Simulation summary

1. InGaSb2 (P3m1): PBE (remark: without LO-TO splitting) top optical phonon 193 cm⁻¹
2. Cd1 N2 Zr1 (R-3m, No. 166): PET-MAD-S 1.6 (machine-learned potential) (remark: without LO-TO splitting) top optical phonon 580 cm⁻¹
3. Cu4OS (P-43m): MACE-MPA-0 (machine-learned potential) (remark: without LO-TO splitting) top optical phonon 461 cm⁻¹
4. Co1 Ge2 Pd1 (P21, No. 4): SevenNet-l3i5 (machine-learned potential) (remark: without LO-TO splitting) top optical phonon 257 cm⁻¹
5. Bi1 S1 Sb1 Te2 (R3m, No. 160): PBE+D3(BJ) (remark: without LO-TO splitting) top optical phonon 205 cm⁻¹
6. C1 Ge1 Mn2 Y1 (Cmcm, No. 63): PBEsol (remark: without LO-TO splitting) top optical phonon 738 cm⁻¹
7. Al2 Cu1 Ir1 (P4/mmm, No. 123): PET-MAD-S 1.6 (machine-learned potential) (remark: without LO-TO splitting) top optical phonon 381 cm⁻¹
8. Fe2CoCu (Pmmm): EAM (force field) (remark: without LO-TO splitting) top optical phonon 284 cm⁻¹
9. Al2 N1 P1 (P3m1, No. 156): PBE (remark: without LO-TO splitting) top optical phonon 633 cm⁻¹
10. WMoSi4 (Imma): SevenNet-0 (machine-learned potential) (remark: without LO-TO splitting) top optical phonon 359 cm⁻¹
11. ordered Zr0.5Ti0.5Si (P21/m, No. 11): PET-MAD-S 1.6 (machine-learned potential) (remark: without LO-TO splitting) top optical phonon 422 cm⁻¹
12. As1 Ca1 S1 Y1 (P4/mmm, No. 123): SevenNet-l3i5 (machine-learned potential) (remark: without LO-TO splitting) top optical phonon 223 cm⁻¹
13. Ag2 Al2 Cu1 (C2/m, No. 12): EAM (force field) (remark: without LO-TO splitting) top optical phonon 272 cm⁻¹
14. HfZrSe2Te2 (C2/m): rev-vdW-DF2 (remark: without LO-TO splitting) top optical phonon 222 cm⁻¹
15. Co4 Fe5 Ni1 (P4/mmm, No. 123): PET-OMat-S (machine-learned potential) (remark: without LO-TO splitting) top optical phonon 268 cm⁻¹
16. In2 N5 Sc2 Y1 (C2/m, No. 12): PBE (remark: without LO-TO splitting) top optical phonon 560 cm⁻¹
17. Co2 Rh1 (P-3m1, No. 164): PET-OMat-S (machine-learned potential) (remark: without LO-TO splitting) top optical phonon 269 cm⁻¹
18. ordered PtGe0.5Si0.5 (Pmn21, No. 31): MACE-MPA-0 (machine-learned potential) (remark: without LO-TO splitting) top optical phonon 355 cm⁻¹
19. Cd1 Hg1 S1 Te1 (R3m, No. 160): PET-OMat-S (machine-learned potential) (remark: without LO-TO splitting) top optical phonon 240 cm⁻¹
20. C1 N2 Nb2 W1 (Amm2, No. 38): PBEsol (remark: without LO-TO splitting) top optical phonon 636 cm⁻¹
21. ordered Ga0.4Al0.6As (Cm, No. 8): PBEsol (remark: doubtful: it relaxed to a cell whose proportions differ from the given one's by over 8%; without LO-TO splitting) top optical phonon 378 cm⁻¹
22. Cd1 Pb1 Se2 (Pmn21, No. 31): PBEsol (remark: without LO-TO splitting) top optical phonon 167 cm⁻¹
23. Ca1 Ge1 Mg1 (F-43m, No. 216): PET-OMat-S (machine-learned potential) (remark: without LO-TO splitting) top optical phonon 213 cm⁻¹
24. Al1 Ga1 P1 Sb1 (R3m, No. 160): PET-OMat-S (machine-learned potential) (remark: without LO-TO splitting) top optical phonon 364 cm⁻¹